The Ta_Zr⁰ defect in Ta2ZrC3 [P-3m1] (24-site supercell) was studied in LDA, where its DOS near EF (about ±0.4 eV) equals 0.310 states/eV per atom.
Within PBE, the Hf2CN(010) surface [Pmmn] (slab thickness = 4.6 Å) is found to have an average distance from each atom to its closest neighbor of 2.204 Å, a film thickness (nucleus to nucleus) of 2.352 Å and a shortest nearest-neighbor distance of 2.165 Å.
the ordered PtGe0.5Si0.5(100) surface [Pmma] (slab thickness = 7.3 Å) was studied in vdW-DF-C09, where its DOS near EF (about ±0.2 eV) equals 0.268 states/eV per atom.
the IGZO(11-20) surface [R3m] (slab thickness = 5.0 Å) was studied in revPBE+D3, where its valence band maximum below the vacuum level equals 5.60 eV.
SnCd6Sb [P4/mmm] was studied in PET-MAD-S 1.6 (machine-learned potential), where its elastic stiffness constant C11 equals 54.00 GPa, its elastic stiffness constant C12 equals 30.44 GPa, its elastic stiffness constant C13 equals 42.62 GPa, its elastic stiffness constant C33 equals 77.25 GPa and its elastic stiffness constant C44 equals -7.00 GPa.
The Zn_Ge defect in VTiSiGe [Pm] (-0.8% biaxial strain in the (010) plane (indexed on the ordered cell), 1 in 6) was studied in PBE, where its DOS near EF (about ±0.4 eV) equals 0.680 states/eV per atom.
the ordered NiGe0.5Si0.5(010) surface [Pmc21] (slab thickness = 11.5 Å) was studied in PBE, where its specific surface energy equals 1.90 J/m².
Within LDA, the V_As⁰ defect in Ge3As4 [P-43m] (supercell of 28 atoms, under germanium-rich conditions) is found to have a formation enthalpy of 1.65 eV.
gadolinium scandate [P-3m1] was studied in PBE, where its maximum site-projected spin moment equals 6.743 Bohr magnetons.
Within AM05, the Sb_Ge defect (site 2 of 5) in ordered Sn0.2Ge0.8 [I-4m2] (x_Sb = 6.25%) is found to have a DOS near EF (about ±0.4 eV) of 0.173 states/eV per atom.
diamond cubic silicon was studied in PW91, where its calculated largest spacing between adjacent energy levels near the Fermi level equals 0.594 eV and its calculated gap between the highest occupied and lowest unoccupied levels equals 0.594 eV. Experimentally, it has a band gap of 1.12 eV (adamantine, 300 K).
the ZnMgNF(11-20) surface [P-6m2] (slab thickness = 5.3 Å) was studied in PBEsol, where its valence band maximum below the vacuum level equals 4.59 eV.